First-principles data

the reaction Ru(PhEt)(chd)* → Ru(cyclo[CH2CHCHCHCHCH])(PhEt)* + H* on Ru(10-15) precovered with 1.2 PhEt per nm² (1.69 nm² cell, PhEt: ethylbenzene, chd: 1,3-cyclohexadiene) was studied in optB88-vdW//rev-vdW-DF2 (remark: the same calculation in rev-vdW-DF2 missed its lab check on clean surfaces' barriers; an adsorbate's ring lies on the surface, and has nearly left its metal), where its activation energy (E_a) relative to the adsorbed reactant state equals 0.49 eV.